Computed values

| Compound | Space group | Case | Theory | Remark | Result |
|---|---|---|---|---|---|
| α-quartz SiO2 | P3221 | interstitial B, in its lowest form at each charge | DFT (r2SCAN) | a doubtful state; not checked against measurements | (+3/+1) charge transition level above the VBM 1.75 eV; pressure coefficient of the (+3/+1) transition level relative to the valence band maximum 81 meV/GPa; pressure coefficient of the energy separation from the (+3/+1) level up to the CBM 12 meV/GPa |
| TiSi2 | Fddd, no. 70 | diffusion of interstitial rhodium, axes labelled in order of increasing length, a to c | RPBE on r²SCAN geometries | not checked against measurements | migration energy for three-dimensional diffusion 1.03 eV; highest saddle-point energy along the Rh diffusion path relative to bulk Rh 2.48 eV |
| β-Si3N4 | P63/m | Si on N's site, charge +2, spin 1/2, on the N site with 3 Si at a mean 1.73 Å, about C1 symmetry, nucleus: Si with 3 N at 1.68 to 1.70 Å and 1 Si at 2.33 Å, 2.33 Å from the atom with the most spin | hybrid DFT (HSE06) | - | Voronoi spin population of the atom 0.160 electrons; s contribution to the site's PAW-sphere spin magnetisation 0.009 electrons; spin-up minus spin-down p occupation in the atom's PAW sphere 0.047 electrons; atomic d spin population ρd (PAW sphere) 0.030 electrons |
| reaction Al(Me-amd)I2* → AlI2* + Me-amd* on Al-terminated θ-CuAl2(001) | - | Me-amd: N,N'-dimethylacetamidinate | optB88-vdW//rev-vdW-DF2 | the same calculation in rev-vdW-DF2 missed its lab check; only an estimate, as no saddle converged | forward activation barrier from the adsorbed reactant 0.31 eV; transition-state level on the energy profile, with the gas-phase reactant as zero -1.84 eV |
| amorphous Al2O3 with 7.2 OH/nm² | - | reaction O-H* + MoOCl4 → O-MoOCl3* + HCl at a full inhibitor layer of ethanol (bound by EtOH + OH* → C2H5O* + H2O; 5.4 per nm²), 1.11 nm² slab cell, gas phase at 10 Pa | transition-state theory on r²SCAN+rVV10 | not checked against measurements; an unconfirmed saddle; one patch of a glass that a learned potential made; the separated products may be too high; the slab has a lower form; with estimated vibrations | log10 of the site-normalized net reaction rate in s⁻¹ at 250 °C, with competing channels neglected 0.8; log10 of the site-normalized net reaction rate in s⁻¹ at 400 °C, with competing channels neglected 0.7; log10 of the site-normalized net reaction rate in s⁻¹ at 550 °C, with competing channels neglected 0.6 |
| gaseous WOCl4(C2H4) | - | - | PBE0-D3(BJ) | - | permanent dipole moment 2.03 D; energy of the highest occupied molecular orbital -8.54 eV; computed H-L gap 3.84 eV; zero-point correction 163.0 kJ/mol; standard absolute molar entropy, 298 K 465 J/(mol K); strongest IR band position (harmonic) 1015 cm^-1 |
| Sc2Au2Sn | P4/mbm, no. 127 | at the r2SCAN equilibrium geometry | HSE06 + Boltzmann transport with a constant relaxation time | the same calculation in r2SCAN missed its lab check on Hall coefficients for a constant mean free path; so anisotropic that a polycrystal's value can lie far from the mean | ordinary Hall coefficient for B ∥ a and ωcτ ≪ 1 at 295 K (RH < 0 for electrons) -1.26 ×10⁻¹⁰ m³/C; 295 K low-field ordinary Hall coefficient (B along c, electrons negative, holes positive) 6.99 ×10⁻¹⁰ m³/C; orientationally averaged weak-field ordinary Hall coefficient at 295 K 1.49 ×10⁻¹⁰ m³/C |
| amorphous In-Ga-Zn oxide (In:Ga:Zn = 3:1:1) | - | In atom (bonded to 5 O; 3.62 Å from the defect) at an O vacancy holding one H (charge -1; as H on metal; the missing O was bonded to 3 In; nearest metals In at 1.8 Å, In at 2.0 Å, In at 2.5 Å, Zn at 2.6 Å and In at 3.6 Å) | DFT (r2SCAN) | such values missed their lab check, which had only other elements; a learned potential made the glass; metals trap two of the electrons, and in HSE06 such forms are almost never as stable as charge +1 | C_Q (e²qQ/h) of ¹¹⁵In -303 MHz; ηQ 0.83 |
| electron-induced heterolytic cleavage CF3CHO → CF3CO⁺ + H⁻ in the gas phase | - | parent molecule: trifluoroacetaldehyde | r²SCAN-D4//ωB97X-D3(BJ) | not checked against measurements | 0 K thermochemical limit for the reaction 11.79 eV |
| C diffusion along the Σ3 (112)[1-10] symmetric tilt grain boundary in bcc Mo | - | - | RPBE | the same calculation in r2SCAN missed its lab check | Em(C_i) along [1-10] 1.88 eV; Em(C_i) along [11-1] 2.09 eV |
| amorphous indium zinc oxide with an atomic In:Zn ratio of 1:5 | - | In atom (with a share of the trapped electrons; neighbours O at 2.19, 2.22, 2.26 and 2.26 Å; nearest metal Zn at 2.78 Å; 1.53 Å from the defect) at an O vacancy (charge 0; the missing O was bonded to 3 In and 2 Zn; nearest metals In at 1.5 Å, Zn at 2.2 Å, Zn at 2.3 Å, In at 2.6 Å and In at 2.6 Å) | HSE06 on r²SCAN geometries | such values missed their lab check, which had only other elements; a learned potential made the glass; the sign means little, as η is near 1 | C_Q (e²qQ/h) of ¹¹⁵In -97 MHz; ηQ 0.84 |
| amorphous oxide with a metal composition of In:Ga:Zn = 1:2:1 | - | H atom (of a hydroxyl; nearest O at 0.987 and 1.69 Å; its O has Ga at 1.87 Å (which has 4 O), Zn at 1.98 Å (4 O)) at interstitial H (charge +1; as a hydroxyl; nearest metals Zn at 2.4 Å, Ga at 2.4 Å, In at 2.4 Å, Ga at 2.8 Å and In at 2.8 Å) | LAK on r²SCAN geometries | such values missed their lab check, which had only other elements; a learned potential made the glass | ²H quadrupole coupling constant C_Q 0.217 MHz; ηQ 0.12 |
| gas-phase ion-pair formation e⁻ + Si(iBu)F3 → SiF3⁻ + iBu⁺ (rearranged) + e⁻ | - | - | B2GP-PLYP-D3(BJ)//ωB97X-D3(BJ) | not checked against measurements | 0 K thermochemical limit for the reaction 8.30 eV |
| monoclinic HfO2 | P21/c, no. 14 | (Mg_{Hf}–V_{O}) defect complex, charge state 0, at the O site coordinated by 3 Hf at 2.04–2.14 Å | DFT (r2SCAN) | - | Bader charge of one O atom 2.0 Å from the defect center -1.33 e; Bader charge of one O atom 2.1 Å from the defect center -1.34 e; Bader charge of one O atom 2.3 Å from the defect center -1.38 e; Bader charge of one O atom 2.4 Å from the defect center -1.36 e; Bader charge of one Hf atom 2.8 Å from the defect center 2.60 e; O QTAIM charge (single atom, 3.0 Å from the defect centre, lower-valued of 2 site types there) -1.39 e |
| gaseous Mo(NtBu)Me2 | - | name: (tert-butylimido)dimethylmolybdenum | PBE0-D3(BJ)//ωB97X-D3(BJ) | not checked against measurements; a ground state's spin is unsure | AEA 0.61 eV; anion VDE 0.59 eV |
| reaction (Cp)* → cyclo[CCHCHCHCH]* + H* on Rh(111) precovered with 3.0 I per nm² | - | A = 1.01 nm² | harmonic transition-state theory on r²SCAN+rVV10//rev-vdW-DF2 | the same calculation in rev-vdW-DF2 missed its lab check on clean surfaces' barriers; the slab's lower magnetic state isn't used | log₁₀ of the forward rate constant kf (s⁻¹) at 200 °C 1.9; log₁₀ of the forward rate constant kf (s⁻¹) at 300 °C 3.9; log₁₀ of the forward rate constant kf (s⁻¹) at 400 °C 5.3; log10 kb (s⁻¹ per site, unit coverages) at 300 °C 8.4 |